With ωB97M-V//ωB97X-D3(BJ), we obtain for gaseous Co(EtCp)(OH)⁺ (cation of: (ethylcyclopentadienyl)(hydroxo)cobalt) (remark: a ground state's spin is unsure) a multiplicity of the most stable spin state of 1.

With ωB97M-V//ωB97X-D3(BJ), we obtain for gaseous Mo(OOH)F4 a lowest-energy spin multiplicity of 2.

With ωB97M-V//ωB97X-D3(BJ), we obtain for gaseous CoF(iPr-amd)⁻ (anion of: (N,N'-diisopropylacetamidinato)fluorocobalt) a multiplicity of the most stable spin state of 3.

With ωB97M-V//ωB97X-D3(BJ), we obtain for gaseous MoCl5(py)⁺ (cation of: pentachloro(pyridine)molybdenum) a multiplicity of the most stable spin state of 1.

Calculations on gaseous W(GeH2Cl)Cl4 with ωB97M-V//ωB97X-D3(BJ) yield a lowest-energy spin multiplicity of 2.

Calculations on gaseous RhO(Me-amd)(CO)2 (Me-amd: N,N'-dimethylacetamidinate) with ωB97M-V//ωB97X-D3(BJ) (remark: a species has a lower, rearranged form) yield a lowest-energy spin multiplicity of 1.

With ωB97M-V//ωB97X-D3(BJ), we obtain for gaseous Ni((CH3)3CNH)Cp a lowest-energy spin multiplicity of 3.

With ωB97M-V//ωB97X-D3(BJ), we obtain for gaseous Ru(SiCl3)Cl3 a lowest-energy spin multiplicity of 1.

With ωB97M-V//ωB97X-D3(BJ), we obtain for gaseous Ni(N(CH3)2)(acac) (acac: acetylacetonate) a lowest-energy spin multiplicity of 3.

With ωB97M-V//ωB97X-D3(BJ), we obtain for gaseous CoCp(CO)(py)⁺ (cation of: carbonyl(cyclopentadienyl)(pyridine)cobalt) a multiplicity of the most stable spin state of 2.